Simulation summary

niobium diffusing through bulk iridium | DFT (PBEsol) (remark: the same calculation in r2SCAN missed its lab check) | sum of migration energy and any defect formation energy 4.72 eV
Ru diffusion along the Rh(111)/N-terminated TiN(111) coincidence interface, 16:13 coincidence cell, rotation angle 13.9°, TiN strained by -0.4% and -0.4% | DFT (PBEsol) (remark: the same calculation in r2SCAN missed its lab check; an idealized interface) | activation enthalpy of diffusion in the [-101] direction, including any defect formation enthalpy 2.44 eV | activation enthalpy of diffusion in the [1-21] direction, including any defect formation enthalpy 2.44 eV
Mo diffusion along the Σ7 (21-30)[0001] symmetric tilt grain boundary in hcp Ru | RPBE (remark: the same calculation in r2SCAN missed its lab check; may depend on the cell's width) | activation enthalpy of diffusion in the [0001] direction, including any defect formation enthalpy 2.38 eV | minimum activation energy over directions, referenced to bulk diffusion -2.51 eV | Q_gb − Q_v + E_seg (minimum over directions, E_seg < 0 for segregation) -2.87 eV
Sn diffusion in bulk bcc Mo | DFT (r2SCAN) (remark: this method missed its lab check) | sum of migration energy and any defect formation energy 4.16 eV